First-principles data

SevenNet-0 (machine-learned potential) predicts that substitutional P on the S site (site 4 of 7) in NbW3S7Te (P3m1, no. 156) (on 1 of 21 sublattice sites) (remark: doubtful: it includes the strain energy of another functional's geometry) has a substitution energy of 1.00 eV.
HSE06 hybrid DFT predicts that substitutional F on the N site in c-Zr3N4 (on 1 of 16 sublattice sites) has a substitution energy of -0.71 eV.
r2SCAN meta-GGA predicts that Pb substituting for In in Pd3Cu3In2 (Pmmm) (1 in 8) has a substitution energy of 1.15 eV.
r2SCAN meta-GGA gives substitutional Ru on the Nb site in t-LaNbO4 (on 1 of 8 sublattice sites) a substitution energy of 8.02 eV.
HSE06 hybrid DFT gives substitutional Sr on the Mg site in MgW2O6 (Pmn2_1, no. 31) (on 1 of 4 sublattice sites) a substitution energy of -1.45 eV.
DFT-LDA predicts that Cd substituting for Bi in Zr4Bi3 (I-43d) (1 in 12) (remark: doubtful: it includes the strain energy of another functional's geometry) has a substitution energy of 0.88 eV.
r2SCAN+rVV10 predicts that substitutional Te on the S site (site 4 of 4) in K4PdP2S8 (P-1, no. 2) (on 1 of 16 sublattice sites) (remark: doubtful: it includes the strain energy of another functional's geometry) has a substitution energy of 1.06 eV.
MACE-MPA-0 (machine-learned potential) predicts that substitutional Ti on the Sn site in ilmenite-type CaSnO3 (on 1 of 8 sublattice sites) has a substitution energy of -3.89 eV.
DFT (PBEsol) predicts that substitutional F on the O site (site 1 of 4) in SrSnO3 (C222_1, no. 20) (on 1 of 24 sublattice sites) has a substitution energy of 0.16 eV.
DFT (PBEsol) predicts that substitutional K on the Sr site (site 2 of 2) in Sr3Fe2CoO9 (P-3m1, no. 164) (on 1 of 9 sublattice sites) has a substitution energy of 4.16 eV.
r2SCAN meta-GGA gives Hf substituting for Ta (8-fold site) in Ta2NbW4 (Cm) (1 in 8) a substitution energy of 0.74 eV.
optB88-vdW predicts that substitutional Zn on the Co site in ScCoSn4 (Fmmm, no. 69) (on 1 of 4 sublattice sites) (remark: doubtful: it includes the strain energy of another functional's geometry) has a substitution energy of 0.86 eV.